## IrAl (space group Pm-3m), He trapped at a vacancy of Al, He next to 8 Ir and 6 Al
PBEsol on rescaled r2SCAN geometries results
remark: not checked against measurements; the real crystal is probably full of vacancies, unlike this ideal one
vacancy trapping energy of interstitial helium neglecting zero-point energy (positive when trapping is favorable): 4.13 eV
trapping energy of interstitial helium at the vacancy (positive if trapping is favourable, including r2SCAN zero-point energy): 4.17 eV

## Al₃Pd₂ (space group P3̄m1), Oᵢ-V_Al complex, V_Al at Wyckoff 2d
r2SCAN meta-GGA results
remark: not checked against measurements; a lower pair with a displaced host atom isn't counted; only metastable, as the same atoms are lower as a pair
relative formation energy of O (most stable site = 0) under extreme Pd-rich conditions, at which a native defect forms at no energy cost: 1.98 eV
relative formation energy of O (most stable site = 0) under extreme Al-rich conditions, at which a native defect forms at no energy cost: 3.31 eV
E_f − E_f,min for O sites at mid-range chemical potentials: 2.43 eV